formula & space group & system & functional & remark & result \\
\hline
dissociation of adsorbed Ta(C2H5)I4 into Ta(C2H4)I4* and H* on Al-terminated Al3Ta(110) & - & - & harmonic transition-state theory on r2SCAN+rVV10//rev-vdW-DF2 & the same calculation in rev-vdW-DF2 missed its lab check on barriers; a lower minimum than the products' lies just after the saddle & log10 of the reverse rate constant in s⁻¹ at 300 °C, per site at unit coverages 5.8 \\
the (40-43) twin boundary in WC-type WC & - & - & DFT-r2SCAN & - & nearest-neighbour C–C spacing (minimum) 1.48 Å; minimum C–W separation 2.10 Å; nearest-neighbour W–W spacing (minimum) 2.62 Å \\
SiOCH, modeled as methylated amorphous SiO2 with 2.8 Si-CH3 and 1.4 OH per nm² & - & reaction AlH3(NMe3) → AlH3* + NMe3 (AlH3(NMe3) = trihydrido(trimethylamine)aluminium), cell footprint 1.45 nm² & r2SCAN+rVV10 & one patch of a glass that a learned potential made; the saddle may be that of another motion; the slab may have a lower form & Al–O separation at the saddle point for the bond that forms 2.02 Å; Al–N separation at the saddle point for the bond that breaks 3.37 Å; lower bound on the saddle-point imaginary frequency 85 cm-1 \\
bixbyite In2O3 & Ia-3 & interstitial F (F(i)), -1 charge state, 1 × 10²⁰ defects per cm³, excluding phonon scattering by free carriers & r2SCAN + T-matrix and Boltzmann transport & this method missed its lab check on dopants that give free carriers; the defect's scattering is probably a little low & relative decrease in lattice thermal conductivity κ_L at room temperature 6.4 %; additional thermal resistivity at room temperature 5.1 m K/kW \\
amorphous In-Ga-Zn-O (In:Ga:Zn = 3:1:2) & - & O atom (bonded to 1 In, 1 Ga and 1 Zn; 3.59 Å from the defect) at interstitial H (charge +1; as a hydroxyl; nearest metals Zn at 2.4 Å, In at 2.7 Å, In at 2.7 Å, In at 2.7 Å and Ga at 3.4 Å) & HSE06 on r2SCAN geometries & such values missed their lab check; a learned potential made the glass & ¹⁷O C_Q 5.33 MHz \\
amorphous InGaZnO4 of low density (5.53 g/cm³) & - & O atom (bonded to 1 In, 1 Ga and 1 Zn; to 1 In, 2 Ga and 1 Zn without the defect; 2.77 Å from the defect) at an O vacancy (charge 0; the missing O was bonded to 1 In, 1 Ga and 1 Zn; nearest metals Ga at 1.6 Å, In at 1.8 Å, Zn at 1.9 Å, Zn at 3.1 Å and Zn at 3.1 Å) & DFT-r2SCAN & not checked against measurements; a learned potential made the glass; includes a lasting rearrangement of the glass; with the core hole its sign may differ & initial-state oxygen 1s core-electron binding energy minus its mean value in the film without defects -0.19 eV; initial-state oxygen 1s core-electron binding energy minus that of the same atom without the defect -0.54 eV \\
the aqueous cleavage of the Si-Si bond of SiH-Si under the dimer of a nine-atom cage cut from Si(100) and capped with H (a cluster model of silicon) by HF2⁻ & - & 3 further explicit waters, etchant at 1 mol/L, direct path with no adduct & r2SCAN-D4/SMD//B3LYP-D4 & this method missed its lab check; a lower path may exist & Gibbs free energy of activation ΔG‡ at 25 °C for the greatest climb from the reactants or any previously reached minimum 112.5 kJ mol⁻¹; log10(k_Eyring/s⁻¹) per bond at 25 °C with 1 mol/L etchant -6.9 \\
gaseous Al(C2H5)Br2 & - & 10 Pa in 100 Pa N2 & unimolecular rate theory on ωB97M-V//PBE0-D3(BJ) & this method missed its lab check on main-group rates & log10 of the total first-order rate constant for one-step unimolecular decomposition, in s⁻¹, at 100 °C -9.3; log10 of the total first-order rate constant for one-step unimolecular decomposition, in s⁻¹, at 200 °C -4.6; log10 of the total first-order rate constant for one-step unimolecular decomposition, in s⁻¹, at 300 °C -1.6; log10 of the total first-order rate constant for one-step unimolecular decomposition, in s⁻¹, at 400 °C 0.5; temperature for a total one-step unimolecular decomposition rate of 0.01 s⁻¹ 285 °C \\
CH3C(CH)(CH3)NH2 adsorbed on Rh(111) & - & - & rev-vdW-DF2 & this method missed its lab check & E_form (ref. CH4(g), NH3(g), H2(g)) 1.92 eV \\
gaseous GaH3(NHMe2)⁻ & - & doublet, in loosely held pieces, anion of: (dimethylamine)trihydridogallium & ωB97X-D3(BJ) & the ion is at best metastable & smallest Ga–H separation 1.621 Å; distance between Ga and N 3.753 Å \\
reaction Zn(C2H5)(acac)* → Zn(acac)* + C2H5* on Mo(110) & - & acac: acetylacetonate & rev-vdW-DF2 & this method missed its lab check; a reactant or product has no intact minimum & E_TS − E_IS, with the adsorbed reactant as initial state 0.40 eV; transition-state energy referenced to the vapor-phase reactant -3.12 eV \\
surface reaction Ti(CH3)_ads → Ti(CH2)_ads + H_ads on TiN(100), N/Ti termination & - & - & rev-vdW-DF2 & this method puts whole depositions too far uphill & reaction energy E_rxn, non-interacting separate adsorbates 0.85 eV \\
sinoite (Si2N2O) & - & Al–vacancy complex (AlSi–VO), charge state +1 & DFT-r2SCAN & the vacancy's electrons may be shared out unevenly & net atomic charge from Bader analysis for one Si atom 4.9 Å from the center of the defect 3.12 e \\
silicon (100) surface in the 2×1 reconstruction with one chlorine atom bonded to each dimer atom & - & surface Cl atom (bonded to Hf of the adsorbate; 2.1 Å above the adsorbate-free surface's top heavy atom) beside reacted HfF4 (turned into ClF4Hf (with Cl from the slab, on Si)), at a coverage of 0.85/nm² & PBEsol ΔSCF on r2SCAN+rVV10 geometries & its lab check passed, but had no case like this; other products may be lower & Cl 2p3/2 BE (vs. E_vac of the adsorbate-free surface, one-point calibration to experiment) 204.15 eV \\
SiF3I adsorbed on Si-terminated C49-TiSi2(021) (axes a < c < b) & - & - & r2SCAN+rVV10//rev-vdW-DF2 & the same calculation in rev-vdW-DF2 missed its lab check on binding energies & harmonic Gibbs free energy of adsorption at 10 Pa and 200 °C 0.89 eV; harmonic Gibbs free energy of adsorption at 10 Pa and 300 °C 1.13 eV; harmonic Gibbs free energy of adsorption at 10 Pa and 400 °C 1.37 eV \\
decomposition of adsorbed SiHOH to adsorbed OH and adsorbed SiH on the Ru(10-15) surface & - & - & RPBE//rev-vdW-DF2 & the barrier may be far too high, as the path may not begin at the reactant's lowest pose & E_TS − E_IS, with the adsorbed reactant as initial state 0.87 eV \\